Simulation summary

formula, space group, theory, calculated band gap [eV]
cubic Bi5CuS8, "F-43m, no. 216", HSE06, 1.75